Formula & System & Method & Remark & Result \\
\hline
unsupported 8-cation-layer HfO2 (210) slab cleaved from the antipolar Pbca phase & indices for (a, b, c) = (10.0, 5.2, 5.0) Å, 6 H2O(ads) per 73 Å² on each side & r2SCAN+rVV10 & not checked against measurements; sensitive to the arrangement of H & abs. face-to-face vacuum-level offset 0.00 eV; Δ(E_vac − E_VBM) relative to the bare film (bulk VBM, mean of the two faces) -0.01 eV \\
a free-standing (001) film of 6 cation layers cut from tetragonal (P42/nmc) ZrO2 & indexed on a 3.6 × 3.6 × 5.2 Å cell, with 1 NH3 taken up on each face per 26 Å² cell & PBEsol on r2SCAN+rVV10 geometries & not checked against measurements; the film left that phase as it relaxed, and what it became depends on the search; sensitive to the arrangement of H & abs. face-to-face vacuum-level offset 0.00 eV \\
free-standing Hf0.5Zr0.5O2 slab (parent phase: non-polar orthorhombic Pbcn, orientation: (111), cation layers: 5) & orientation given in the axes of a 4.9 × 5.7 × 5.2 Å cell, Hf planes alternating with Zr planes, 2 H2O per surface, in-plane cell area 48 Å² & r2SCAN+rVV10 & not checked against measurements; it may have no barrier to the lower form; sensitive to the arrangement of H; only metastable & abs. face-to-face vacuum-level offset 0.17 eV \\
a free-standing (210) film of 4 cation layers cut from brookite (Pbca) TiO2 & indexed on a 9.2 × 5.4 × 5.1 Å cell, with 7 H2O taken up on each face per 73 Å² cell & r2SCAN+rVV10 & not checked against measurements; some molecules are loosely bound and turn easily; sensitive to the arrangement of H & abs. face-to-face vacuum-level offset 0.02 eV; Δ(E_vac − E_VBM) relative to the bare film (bulk VBM, mean of the two faces) -0.77 eV \\